crystal; system; method; remark; ε(+1/-1) − E_VBM (monoclinic HfO2) [eV]
(V_O + F) near the interface of amorphous SiO2 with overlying monoclinic HfO2(001); at a depth of 0.7 Å in monoclinic HfO2 from interface 1; HSE06; "one site in one model; its rebonding leaves an atom further out short of a bond; this method missed its lab check"; 4.81